Computed values

Compound & Space group & System & Theory & Remark & Result \\
\hline
AlGa$_{2}$N$_{3}$ (aluminum gallium nitride) & No. 164 & using the AlSc$_{2}$N$_{3}$ cell parameters & LDA & - & hole eff. mass (directional harmonic avg.) 0.771 m0 \\
Ti$_{4}$S$_{4}$Te$_{3}$Se & - & two-dimensional (2D) nanosheet & HSE06 & doubtful: the k-points may have missed a band edge, or a crossing of bands & electron affinity 4.6 eV \\
h-WO$_{3}$ & No. 191 & - & r2SCAN & doubtful: it includes the strain energy of another functional's geometry & E − E(Pm$\bar{3}$m) 0.41 meV/atom \\
Al3AgSn & Cm & at 2.5 GPa & PBEsol & - & volume 18 Å^3/atom \\
KBiTe$_{2}$ (potassium bismuth telluride) & No. 166 & under biaxial strain of -0.8% in the (0001) plane & r2SCAN & - & min. optical phonon freq. at Γ (imag. as negative) 61.00 cm^-1; average high-frequency dielectric constant 10.14; static refractive index n(0) averaged over directions 3.185 \\
Nb$_{3}$ZrO$_{8}$ (niobium zirconium oxide) & No. 65 & under biaxial strain of +3.6% in the (010) plane & PBEsol & - & volume 11 Å^3/atom \\
PtCu & P3m1 & +1.5% biaxial strain in the (0001) plane & r2SCAN & - & out-of-plane strain normal to (0001) -1.327 % \\
MgCd$_{3}$Sn$_{2}$O$_{6}$ (magnesium cadmium tin oxide) & No. 156 & - & WC & - & volume 16 Å^3/atom \\
Sn₄SSeTe₂ & No. 6 & - & rSCAN & - & hole eff. mass (directional harmonic avg.) 0.183 m0 \\
PtZn$_{2}$ intermetallic & No. 225 & - & PBE & - & mass density 10.14 g/cc; avg. NN distance r$_{NN}$ 2.588 Å; length of lattice vector a 5.977 Å; average distance from the Zn site to its 4 nearest neighbors 2.588 Å \\
Cu$_{2}$CeYSe$_{4}$ (copper cerium yttrium selenide) & No. 12 & - & MACE-MPA-0 (machine-learned potential) & without LO-TO splitting & highest Γ-point phonon frequency 202 cm^-1 \\
SnHg$_{3}$Se$_{2}$Te$_{2}$ & No. 6 & - & rVV10 & - & E$_{f}$ -0.1 eV atom⁻¹ \\